BaMgF₄ [Cmcm], (010)-oriented surface, 21.6 Å slab; GGA-PBEsol; ionization potential: 8.3 eV